Simulation summary

At the HSE06-D3(BJ)//r²SCAN+rVV10 level, the etch step (*Si)2(*SiF)Si• + FNO(g) → (*Si)2(*SiF)SiF + NO(g) (the dangling bond taking F from FNO) on F-Si(100) surface (2×1, 1 F on each dimer atom) (computational cell spanning 1.18 nm² in the surface plane) (remark: not checked against measurements; other bonds change too) shows a reaction energy ΔE<sub>r</sub> (free reactants → free products) of -2.88 eV, a reaction energy ΔE<sub>r</sub> (free reactants to adsorbed products, desorption excluded) of -3.80 eV and an E<sub>des</sub> of the gaseous product of 0.91 eV.
According to rev-vdW-DF2//r²SCAN+rVV10, the reaction [C6H6N]* + MoO2Br2 → Br* + [C6H6N]MoO2Br at a full inhibitor layer of aniline (bound by aniline + OH* → C6H6N* + H2O; 4.5 per nm²) on amorphous Al2O3 with 7.2 OH per nm² (1.11 nm² cell) (remark: not checked against measurements; one patch of a glass that a learned potential made; the slab has a lower form) has a net reaction energy with reactants and products at infinite separation of 0.37 eV.